Simulation summary

At the r2SCAN level, N at the O position adjacent to a Ga vacancy in monoclinic Ga$_{2}$O$_{3}$ (on the Ga site with 4 O neighbours at a mean 1.84 Å and the O site with 3 Ga neighbours at a mean 1.87 Å, net spin 1 μB at charge -1 and 0 μB at charge -2, in a metastable form at charge -1) (remark: one charge is never the lowest (negative U); this method missed its lab check) shows a charge-state transition level (−/2−) referenced to the VBM of 1.36 eV and a charge-state transition level (−/2−) under the CBM of 1.67 eV.
At the transition-state theory on r2SCAN+rVV10 level, the reaction Si-O + HBr → Si-Br + H-O of one molecule with one Si-O bond in glassy HfSiO$_{4}$ (at one 1.61 Å bond picked for a low transition state, with the attacked Si bonded to 4 O, and the leaving O to 1 Si and 1 Hf at an angle of 109° to the bond) (remark: not checked against measurements; a learned potential made the glass; other bonds change too; may be several orders of magnitude too high; the search is unsure in glasses with a metal; the molecule is no longer intact at the start; rough, as the saddle's unstable mode wasn't resolved; the attacked bond doesn't fully break; a higher saddle may lie on the way; no tunnelling or back reaction) shows a log10 of the rate constant in s⁻¹ from the pre-reaction complex at 25 °C of 3.1.
At the PBEsol on HSE06 geometries level, Ga at the P position in zinc-blende InP [F-43m] (charge 0, spin 1, about C3v symmetry, nucleus: In with 4 P at 2.56 Å, 4.92 Å from the atom with the most spin, mean of 3 alike) (remark: the ground state is unsure; the isotropic part lacks core polarization) shows an indium-115 isotropic HFC constant of -11.2 MHz and a ¹¹⁵In dipolar hyperfine coupling T (A∥ = A$_{iso}$ + 2T) of -0.32 MHz.
At the r2SCAN molecular dynamics level, the recoil ejection of W from the surface of clean W(110) surface after addition of 21.2 H/nm² (kick along the outward normal to the W atom, which has 10 W-W and 4 W-H bonds to the surface and lies 1.21 Å below the highest atom, 0.85 nm² cell at 0 K, one trajectory after a recoil of 10.82 eV, the departing fragment being the kicked atoms with any ligands that hung on them, less any that have broken away) shows a peak binding force on the escaping fragment of 3.89 eV/Å and a rise of the leaving fragment at the point of greatest force pulling it back of 2.26 Å.
At the r2SCAN+rVV10//rev-vdW-DF2 level, AlCl adsorbed on the Al-terminated Ni$_{2}$Al$_{3}$(10-11) surface (remark: the same calculation in rev-vdW-DF2 missed its lab check) shows an E$_{ads}$ (negative if bound) of -2.60 eV and a formation energy relative to Al(s), HCl(g) and H$_{2}$(g) of -1.83 eV.
According to r2SCAN, a Ga atom (bonded to 4 O; 3.78 Å from the defect) at interstitial H (charge -1; as H on metal; nearest metals Ga at 1.5 Å, In at 2.3 Å, Ga at 3.2 Å, In at 3.3 Å and Ga at 3.3 Å) in amorphous indium gallium oxide with an atomic In:Ga ratio of 1:1 (remark: such values missed their lab check; a learned potential made the glass; usually not the lowest form at this charge) has a nuclear quadrupole coupling constant C_Q of ⁷¹Ga of -9.6 MHz and a quadrupolar asymmetry parameter η$_{Q}$ of 0.47.
At the r2SCAN level, an In atom (bonded to 4 O; 3.61 Å from the defect) at an O vacancy with one H 2.1 Å away (charge -1; as H on metal; the missing O was bonded to 3 In and 1 Zn; the metals nearest to the vacant site are Zn at 1.7 Å, In at 1.7 Å, In at 2.1 Å, In at 2.6 Å and Zn at 3.6 Å) in amorphous 2:1:2 indium-gallium-zinc oxide (remark: such values missed their lab check, which had only other elements; a learned potential made the glass; it may ionize in a larger cell; metals trap two of the electrons, and in HSE06 such forms are almost never as stable as charge +1) shows a QCC C_Q for In-115 of -279 MHz and a quadrupolar asymmetry parameter η$_{Q}$ of 0.47.
According to RPBE//rev-vdW-DF2, CH3CH2I adsorbed on Mo(110) precovered with 2.3 acac per nm² (1.75 nm² cell, acac: acetylacetonate) (remark: the same calculation in rev-vdW-DF2 missed its lab check on clean surfaces; the layer has a lower arrangement that the search missed) has an E$_{ads}$ (negative if bound) of 0.35 eV.